Calculated properties

| Formula | Space group | Case | Functional | Result |
|---|---|---|---|---|
| LiSr2PdH6 | P4/mmm | without spin polarization | r2SCAN | density ρ 4.34 g/cc; crystal binding energy relative to isolated atoms 2.89 eV atom⁻¹; electronic DOS g(EF) 0.165 per eV per atom |
| NaBaAu4 | F-43m | - | r2SCAN | enthalpy of formation -0.51 eV atom⁻¹ |
| Y8C3I9 | C2/m | - | LDA | net magnetization 0.00 μB per atom |
| PdPt2Si6 | I4/mmm | - | r2SCAN | calculated band gap 0.00 eV |